We ran r²SCAN with HSE06 band edges on Sb_{Se} in cubic Zn₃MgSe₄ (No. 215) (alloy with ordered site occupancies) (remark: this method missed its lab check on levels) and found that its zero phonon line (hole capture at charge -1) is 1.34 eV, its relaxation energy (hole capture at charge -1) is 0.37 eV, its mean phonon energy (hole capture at charge -1) is 26 meV, its lower bound on the Huang Rhys factor (hole capture at charge -1) is 14.4, its classical barrier to nonradiative capture (hole capture at charge -1) is 0.63 eV and its emission width at 300 K (hole capture at charge -1) is 0.34 eV.
When the reaction Ge-S + NH3 → Ge-NH2 + H-S of one molecule with one Ge-S bond in amorphous GeS2 (at one 2.42 Å bond picked for a low product, with the attacked Ge bonded to 2 S, and the leaving S to 2 Ge at an angle of 89° to the bond, with the molecule beside it, before it reacts) is calculated with r²SCAN+rVV10 (remark: a learned potential made the glass), the Bader charge of the attacked Ge is 0.97 e, the Bader charge of the leaving S is -0.77 e, the Bader charge of the molecule's N is -1.30 e and the Bader charge of the transferred H is 0.46 e.
We ran HSE06 on a Si dangling bond (backed by two Si and one Ge, a centre of the Pb family) with added H near the interface of SiO₂ on biaxially strained Si₀.₅Ge₀.₅(001) (in-plane lattice constant of Si) (z = 0.9 Å into Si₀.₅Ge₀.₅, with z = 0 at interface 1) (remark: one site in one model; a lower structure may be missing; this method missed its lab check) and found that its passivation reaction energy (negative if exothermic) exchanging atoms with H2 molecules (Fermi level at mid-gap of Si0.5Ge0.5) is -1.09 eV.
We ran ωB97M-V/SMD//B3LYP-D4 on the aqueous cleavage of the In-O bond of InCl2(H2O)-OIn(OH)2(H2O) (a cluster model of In2O3) by HF with H3O⁺ (3 further explicit waters, etchant at 1 mol/L, its parts already together, a path on which the metal first binds the new group) (remark: this method missed its lab check; a structure keeps a stray imaginary mode; includes the metal's uptake of water; the metal may hold too few waters; forms with a further bridge, which can be much lower, were left out) and found that its Gibbs energy of the reactant complex relative to the separated reactants (25 °C) is -124.3 kJ/mol.
We ran HSE06 ΔSCF on r²SCAN+rVV10 geometries on a surface Cl atom (bonded to Ti of the adsorbate; 2.8 Å above the adsorbate-free surface's top heavy atom) beside reacted TiI4 (split into ClI3Ti (with Cl from the slab, with no bond to the surface) and I (on Si)) on Si(100)-(2×1), with one Cl on each dimer atom (coverage 0.85 per nm²) (remark: its lab check passed, but had no case like this; other products may be lower) and found that its core-level Cl 2p3/2 binding energy (from the vacuum level of the adsorbate-free surface, calibrated to one measured line) is 204.61 eV.
When an O atom (bonded to 4 In; 3.56 Å from the defect) at an O vacancy (charge +2; the missing O was bonded to 4 In; nearest metals In at 2.3 Å, In at 2.3 Å, In at 2.5 Å, In at 2.7 Å and Ga at 3.8 Å) in amorphous indium gallium oxide with an atomic In:Ga ratio of 2:1 is calculated with r²SCAN (remark: not checked against measurements; a learned potential made the glass; without the cell's charged background, about 0.2 eV higher per unit of positive charge; with the core hole its sign may differ), the initial-state O 1s binding-energy shift (relative to its element's mean in the defect-free film) is 0.15 eV and the initial-state O 1s binding-energy shift (relative to the same atom without the defect) is 0.18 eV.
We ran r²SCAN on HSE06 geometries on the Hᵢ–Sr_{Hf} center in monoclinic hafnium oxide (charge 0, spin 1/2, about C1 symmetry, nucleus: Hf with 7 O at 1.97 to 2.32 Å, 2.1 Å from the atom with the most spin) (remark: this charge is never the stable one) and found that its net spin on the atom (in its Voronoi cell) is -0.011 electrons.
When the reaction HI(g) → I(surface) + 1/2 H2(g) on initially bare TiN(100), after adsorbing 8.4 I per nm² (0.71 nm² cell) is calculated with r²SCAN+rVV10 (remark: not checked against measurements), the mean reaction energy (from zero up to this coverage) is -1.30 eV.